Simulation summary

formula & functional & remark & ionic contribution to the Pockels coefficient r$_{41}$ [pm/V] & ionic contribution to the Pockels coefficient r$_{52}$ [pm/V] & ionic contribution to the Pockels coefficient r$_{63}$ [pm/V] \\
\hline
low-cristobalite AlPO$_4$ & r2SCAN & signs depend on the cell's orientation & -0.21 & -0.11 & 0.05 \\